Calculated properties

Within DFT-PBEsol, rock-salt PbSe (-1.2% biaxial strain in the (110) plane) is found to have a computed band gap of 0.00 eV. Experiment gives unstrained PbSe (cubic, Fm-3m) a band gap of 0.28 eV. Within r2SCAN+SOC, PdAuSb2 (P-3m1) is found to have a computed band gap of 0.00 eV. Within DFT-r2SCAN, rhombohedral RbScTe<sub>2</sub> (R-3m) (-0.5% uniaxial strain along [1-100]) is found to have a computed band gap of 1.15 eV. tetragonal GaAlBi<sub>2</sub> (I-42d, #122) was studied in DFT-HSE06, where its computed band gap equals 0.00 eV. Within DFT-HSE06, trigonal BaP<sub>2</sub>S<sub>8</sub>Ti (P-3) (+4.5% biaxial strain in the (0001) plane) is found to have a computed band gap of 1.55 eV. triclinic BaCu<sub>2</sub>GeS<sub>3</sub>Se (P1) (-1% biaxial strain in the (100) plane) was studied in DFT-HSE06, where its computed band gap equals 1.81 eV. Within DFT-PBEsol, trigonal Cd<sub>2</sub>Pb<sub>4</sub>Se<sub>5</sub>Te (P-3m1) (+0.75% biaxial strain in the (0001) plane) is found to have a computed band gap of 0.24 eV. tetragonal Nb<sub>2</sub>RhV (P4/mmm) (+3% biaxial strain in the (001) plane) was studied in SG4, where its computed band gap equals 0.00 eV.